crystal; space group; functional; Ru-site bond length averaged over the 10 nearest neighbours [angstrom]
NiPd2RuSi4; #6; DFT-PBEsol; 2.605